Computed values

## the transition state of the gas-phase protolysis Al(CH3)2Cl + CH3CH(CH3)OH → Al(CH3CH(CH3)O)(CH3)Cl + CH4, singlet path
ωB97X-D3(BJ) results
breaking Al–C bond length: 2.11 Å
Mayer bond order (MBO) of the Al–C bond being broken: 0.68
breaking H–O bond length: 1.21 Å
Mayer bond order (MBO) of the H–O bond being broken: 0.42
d(Al–O) of the forming bond: 1.84 Å
MBO(Al···O) for the bond being formed: 0.69